Simulation summary

formula, symmetry, method, remark, result, experimental value
cadmium(II) oxide, Fm-3m, PBE+D3(BJ), -, density 8.108 g/cm³; mean distance to the nearest neighbour 2.360 Å; lattice constant a 4.721 Å; mean distance from the Cd site to its 2 nearest neighbours 2.360 Å, "density 8150 kg/m³, or 8.15 g/cm³ (cubic, 298 K), a = 4.7 Å"
delafossite CuRhO2, R-3m, SevenNet-0 (machine-learned potential), without LO-TO splitting, highest zone-center phonon frequency 587 cm⁻¹, -
CoAuPb4, I422, MACE-MPA-0 (machine-learned potential), -, elastic constant C44 10.01 GPa, -
Mo6CoPt, Pm-3, MACE-MPA-0 (machine-learned potential), without LO-TO splitting, highest zone-center phonon frequency 206 cm⁻¹, -